HSE06 on r2SCAN geometries predicts that a Ga atom (neighbours O at 1.77, 1.87, 1.89 and 1.93 Å; nearest metal Ga at 2.79 Å; 2.26 Å from the defect) at an O vacancy (charge +1; the missing O was bonded to 2 Ga and 1 Zn; nearest metals Zn at 1.9 Å, Ga at 2.1 Å, Ga at 2.3 Å, Ga at 3.2 Å and Zn at 3.2 Å) in amorphous Ga-Zn oxide (Ga:Zn = 1:1) (remark: a learned potential made the glass; it may ionize in a larger cell; this form is never the stable one in HSE06) has a s-orbital spin population in the atom's PAW sphere of 0.005 electrons, an on-site p spin magnetisation within the PAW radius of 0.002 electrons and a d contribution to the atomic spin moment inside the PAW sphere of 0.004 electrons.
r²SCAN gives an O atom (neighbours Ga at 1.80 Å (which has 4 O), In at 2.16 Å (5 O), In at 2.18 Å (6 O); 3.27 Å from the defect) at an O vacancy (charge +1; the missing O was bonded to 3 In and 1 Zn; nearest metals Zn at 1.9 Å, In at 2.1 Å, In at 2.2 Å, In at 2.8 Å and Zn at 3.0 Å) in a-In–Ga–Zn–O with cation ratio In:Ga:Zn = 5:1:3 (remark: a learned potential made the glass; it may ionize in a larger cell; this form is never the stable one in HSE06) a s-orbital spin population in the atom's PAW sphere of 0.007 electrons and an on-site p spin magnetisation within the PAW radius of 0.035 electrons.
LAK on r2SCAN geometries gives a Ga atom (neighbours O at 1.85, 1.86 and 1.92 Å; nearest metal Ga at 3.12 Å; 1.73 Å from the defect) with the most spin in its sphere at an O vacancy (charge +1; the missing O was bonded to 1 Ga and 2 Zn; nearest metals Ga at 1.7 Å, Zn at 1.9 Å, Zn at 2.3 Å, Zn at 3.3 Å and Zn at 3.6 Å) in amorphous Ga-Zn-O with Ga:Zn = 1:5 (remark: a learned potential made the glass; the structure isn't a minimum in HSE06; this form is never the stable one in HSE06) a s-orbital spin population in the atom's PAW sphere of 0.091 electrons, an on-site p spin magnetisation within the PAW radius of 0.100 electrons and a d contribution to the atomic spin moment inside the PAW sphere of 0.004 electrons.
r²SCAN gives an O atom (neighbours Ga at 1.82 Å (which has 4 O), Ga at 1.89 Å (3 O), Zn at 1.99 Å (4 O); 2.87 Å from the defect) at an O vacancy holding one H (charge 0; as H on metal; the missing O was bonded to 2 Ga and 1 Zn; nearest metals Ga at 1.8 Å, Ga at 2.1 Å, Zn at 2.4 Å, Ga at 3.6 Å and Ga at 3.6 Å) in amorphous Ga-Zn-O with Ga:Zn = 2:1 (remark: a learned potential made the glass; it may ionize in a larger cell; this form is never the stable one in HSE06) a s-orbital spin population in the atom's PAW sphere of 0.013 electrons and an on-site p spin magnetisation within the PAW radius of 0.035 electrons.
HSE06 on r2SCAN geometries gives an O atom (neighbours Ga at 1.99 Å (which has 5 O), In at 2.08 Å (5 O), In at 2.13 Å (5 O), In at 2.63 Å (6 O); 2.96 Å from the defect) at an O vacancy (charge +1; the missing O was bonded to 1 In, 1 Ga and 1 Zn; nearest metals In at 2.2 Å, Ga at 2.5 Å, Zn at 2.6 Å, Zn at 2.7 Å and In at 3.4 Å) in a-In–Ga–Zn–O with cation ratio In:Ga:Zn = 3:2:1 (remark: a learned potential made the glass; it may ionize in a larger cell; this form is never the stable one in HSE06) a s-orbital spin population in the atom's PAW sphere of 0.007 electrons and an on-site p spin magnetisation within the PAW radius of 0.025 electrons.
LAK on r2SCAN geometries predicts that an O atom (neighbours Ga at 1.84 Å (which has 4 O), Zn at 1.87 Å (4 O), Zn at 1.94 Å (5 O); 2.57 Å from the defect) at interstitial H (charge 0; as H on metal; nearest metals Zn at 2.0 Å, Ga at 2.5 Å, Zn at 2.6 Å, Ga at 2.8 Å and Ga at 3.2 Å) in amorphous InGaZnO4 (remark: a learned potential made the glass; the structure isn't a minimum in HSE06; this form is never the stable one in HSE06) has a s-orbital spin population in the atom's PAW sphere of 0.002 electrons and an on-site p spin magnetisation within the PAW radius of 0.051 electrons.
r²SCAN gives a Ga atom (neighbours O at 1.81, 1.87, 1.97 and 2.17 Å; nearest metal Ga at 2.98 Å; 1.86 Å from the defect) at an O vacancy (charge +1; the missing O was bonded to 3 Ga; nearest metals Ga at 1.7 Å, Ga at 1.9 Å, Ga at 2.5 Å, Ga at 3.0 Å and Ga at 3.5 Å) in a-Ga2O3 (remark: a learned potential made the glass; this form is never the stable one in HSE06) a s-orbital spin population in the atom's PAW sphere of 0.034 electrons, an on-site p spin magnetisation within the PAW radius of 0.060 electrons and a d contribution to the atomic spin moment inside the PAW sphere of 0.013 electrons.
HSE06 on r2SCAN geometries gives a Zn atom (neighbours O at 1.91, 1.95, 2.20 and 2.27 Å; nearest metal Zn at 3.15 Å; 2.1 Å from the defect) at an O vacancy (charge +1; the missing O was bonded to 4 Zn; nearest metals Zn at 1.7 Å, Zn at 2.1 Å, Zn at 2.1 Å, Zn at 2.6 Å and Zn at 3.2 Å) in amorphous Ga-Zn-O with Ga:Zn = 1:2 (remark: a learned potential made the glass; this form is never the stable one in HSE06) a s-orbital spin population in the atom's PAW sphere of 0.029 electrons, an on-site p spin magnetisation within the PAW radius of 0.023 electrons and a d contribution to the atomic spin moment inside the PAW sphere of 0.004 electrons.
r²SCAN gives an O atom (neighbours Ga at 1.84 Å (which has 4 O), Ga at 1.87 Å (3 O), Zn at 2.00 Å (4 O); 2.95 Å from the defect) at an O vacancy (charge +1; the missing O was bonded to 2 Ga and 2 Zn; nearest metals Zn at 1.4 Å, Ga at 1.8 Å, Zn at 2.3 Å, Ga at 2.3 Å and Ga at 3.4 Å) in a-In–Ga–Zn–O with cation ratio In:Ga:Zn = 1:3:2 (remark: a learned potential made the glass; this form is never the stable one in HSE06) a s-orbital spin population in the atom's PAW sphere of 0.005 electrons and an on-site p spin magnetisation within the PAW radius of 0.051 electrons.
r²SCAN gives a Zn atom (neighbours O at 1.98, 2.00, 2.01 and 2.06 Å; H at 1.84 Å; nearest metal In at 2.91 Å; 1.84 Å from the defect) at interstitial H (charge 0; as H on metal; nearest metals Zn at 1.8 Å, In at 2.3 Å, In at 2.8 Å, Zn at 3.0 Å and Ga at 3.1 Å) in amorphous In-Ga-Zn oxide (In:Ga:Zn = 3:1:2) (remark: a learned potential made the glass; the structure isn't a minimum in HSE06; this form is never the stable one in HSE06) a s-orbital spin population in the atom's PAW sphere of -0.010 electrons, an on-site p spin magnetisation within the PAW radius of -0.005 electrons and a d contribution to the atomic spin moment inside the PAW sphere of 0.050 electrons.
HSE06 on r2SCAN geometries predicts that a Zn atom (neighbours O at 1.92, 1.98, 2.02 and 2.04 Å; nearest metal Ga at 2.89 Å; 4.64 Å from the defect) at an O vacancy holding two H (charge +1; as H2; the missing O was bonded to 3 Ga; nearest metals Ga at 1.9 Å, Ga at 2.4 Å, Ga at 2.8 Å, Ga at 3.0 Å and Ga at 3.2 Å) in a-In–Ga–Zn–O with cation ratio In:Ga:Zn = 1:4:1 (remark: a learned potential made the glass; this form is never the stable one in HSE06) has a s-orbital spin population in the atom's PAW sphere of 0.002 electrons, an on-site p spin magnetisation within the PAW radius of 0.001 electrons and a d contribution to the atomic spin moment inside the PAW sphere of 0.001 electrons.
HSE06 on r2SCAN geometries predicts that an H atom (neighbours In at 1.85 Å (which has 4 O), In at 1.88 Å (4 O); nearest O at 2.57 and 2.59 Å) at an O vacancy holding two H (charge +1; as two H on metals; the missing O was bonded to 3 In and 1 Zn; nearest metals In at 2.2 Å, In at 2.2 Å, In at 2.5 Å, Zn at 2.6 Å and In at 3.3 Å) in amorphous In-Zn-O with In:Zn = 2:1 (remark: a learned potential made the glass; the structure isn't a minimum in HSE06; this form is never the stable one in HSE06) has a s-orbital spin population in the atom's PAW sphere of 0.014 electrons.
LAK on r2SCAN geometries predicts that an In atom (neighbours O at 2.02, 2.03, 2.11, 2.36 and 2.51 Å; nearest metal Ga at 3.18 Å; 2.6 Å from the defect) at an O vacancy (charge +1; the missing O was bonded to 1 In and 2 Ga; nearest metals Ga at 2.1 Å, Ga at 2.5 Å, In at 2.6 Å, In at 3.3 Å and Ga at 3.3 Å) in amorphous In-Ga oxide (In:Ga = 2:1) (remark: a learned potential made the glass; it may ionize in a larger cell; this form is never the stable one in HSE06) has a s-orbital spin population in the atom's PAW sphere of 0.005 electrons, an on-site p spin magnetisation within the PAW radius of 0.001 electrons and a d contribution to the atomic spin moment inside the PAW sphere of 0.000 electrons.
r²SCAN gives an O atom (neighbours Ga at 2.03 Å (which has 5 O), Ga at 2.07 Å (4 O), In at 2.13 Å (5 O), In at 2.24 Å (4 O); 2.48 Å from the defect) at an O vacancy holding one H (charge 0; as H on metal; the missing O was bonded to 3 In and 1 Ga; nearest metals Ga at 1.8 Å, In at 2.2 Å, In at 2.4 Å, In at 2.8 Å and Ga at 3.0 Å) in amorphous In-Ga-O with In:Ga = 1:2 (remark: a learned potential made the glass; this form is never the stable one in HSE06) a s-orbital spin population in the atom's PAW sphere of 0.006 electrons and an on-site p spin magnetisation within the PAW radius of 0.046 electrons.
r²SCAN gives a Zn atom (neighbours O at 1.89 and 1.90 Å; H at 1.73 Å; nearest metal Zn at 2.83 Å; 1.73 Å from the defect) with the most spin in its sphere at an O vacancy holding one H (charge 0; as H on metal; the missing O was bonded to 1 Ga and 3 Zn; nearest metals Zn at 1.8 Å, Ga at 1.9 Å, Zn at 2.2 Å, Zn at 2.7 Å and Zn at 3.5 Å) in a-In–Ga–Zn–O with cation ratio In:Ga:Zn = 1:3:6 (remark: a learned potential made the glass; it may ionize in a larger cell; this form is never the stable one in HSE06) a s-orbital spin population in the atom's PAW sphere of 0.057 electrons, an on-site p spin magnetisation within the PAW radius of 0.059 electrons and a d contribution to the atomic spin moment inside the PAW sphere of 0.002 electrons.
r²SCAN gives an O atom (neighbours Ga at 1.82 Å (which has 4 O), Ga at 2.04 Å (4 O), Ga at 2.05 Å (4 O); 1.6 Å from the defect) at an O vacancy (charge +1; the missing O was bonded to 3 Ga; nearest metals Ga at 1.5 Å, Ga at 1.9 Å, Ga at 2.1 Å, Ga at 3.2 Å and Ga at 3.5 Å) in amorphous In-Ga-O with In:Ga = 1:5 (remark: a learned potential made the glass; this form is never the stable one in HSE06) a s-orbital spin population in the atom's PAW sphere of 0.015 electrons and an on-site p spin magnetisation within the PAW radius of 0.076 electrons.